First-principles data

V_O filled by one H in amorphous Sn-Zn-O, Sn:Zn = 1:2 by HISS (remark: a learned potential made the glass; not checked against measurements; some of its traps are shallow in r2SCAN, and may ionise in a larger cell) -> transition energy E(+1/-1), standard deviation over sites 0.40 eV, SD of the (+1/-1) CTL over sites, with any downhill hop taken in both charge states 0.37 eV
amorphous indium antimony oxide (In:Sb = 5:1 in atomic ratio) with interstitial hydrogen by HSE (remark: a learned potential made the glass; not checked against measurements; the RPA puts such levels lower in energy) -> std. dev. among sites of the +1/-1 transition energy level (only hydride sites kept for q = -1) 0.10 eV
hydrogen interstitial (H_i) in a-InGaZnO4 quenched at a rate of 270 K/ps by HSE (remark: a learned potential made the glass; not checked against measurements; the RPA puts such levels lower in energy; some of its traps are shallow in r2SCAN, and may ionise in a larger cell) -> transition energy E(+1/-1), standard deviation over sites 0.25 eV
O interstitial in amorphous In-Ga-Zn-O (In:Ga:Zn = 10:1:1) by DD-PBE0 (remark: a learned potential made the glass; not checked against measurements, and a related check on crystals missed) -> transition energy E(0/-2), standard deviation over sites 0.19 eV, standard deviation σ of the site-resolved (0/-2) charge-state transition levels referenced to the valence-band maximum 0.18 eV
chlorine incorporated in place of oxygen in an amorphous Ga-Zn-O network (Ga-to-Zn ratio of 2 to 1) by HSE06 (relaxed in HSE06) (remark: a learned potential made the glass; not checked against measurements; some of its traps are shallow in r2SCAN, and may ionise in a larger cell) -> transition energy E(+1/-1), standard deviation over sites 0.36 eV
an O vacancy holding two H in amorphous In-Ga oxide (In:Ga = 1:1) by r²SCAN (remark: a learned potential made the glass; not checked against measurements; the RPA puts such levels lower in energy) -> SD of the (+2/0) CTL over sites, with any downhill hop taken in both charge states 0.22 eV
an O vacancy in amorphous In-Al-Zn oxide (In:Al:Zn = 3:1:2) by HSE (remark: a learned potential made the glass; not checked against measurements; the RPA puts such levels lower in energy; some of its traps are shallow in r2SCAN, and may ionise in a larger cell) -> transition energy E(+2/0), standard deviation over sites 0.39 eV, SD of the (+2/0) CTL over sites, with any downhill hop taken in both charge states 0.37 eV, standard deviation over sites of the +2/0 transition level, both charges at one site 0.36 eV
interstitial O in amorphous In-Zn oxide (In:Zn = 5:1) by HSE06 (relaxed in HSE06) (remark: a learned potential made the glass; not checked against measurements, and a related check on crystals missed) -> transition energy E(0/-2), standard deviation over sites 0.14 eV, transition energy E(0/-1), standard deviation over sites 0.30 eV, transition energy E(-1/-2), standard deviation over sites 0.24 eV, standard deviation σ of the site-resolved (-1/-2) charge-state transition levels referenced to the valence-band maximum 0.25 eV
an O vacancy in amorphous In-Mg oxide (In:Mg = 5:1) by HISS (remark: a learned potential made the glass; not checked against measurements; leaves out sites that trap nothing; some of its traps are shallow in r2SCAN, and may ionise in a larger cell) -> transition energy E(+2/0), standard deviation over sites 0.44 eV, SD of the (+2/0) CTL over sites, with any downhill hop taken in both charge states 0.38 eV, standard deviation over sites of the +2/0 transition level, both charges at one site 0.35 eV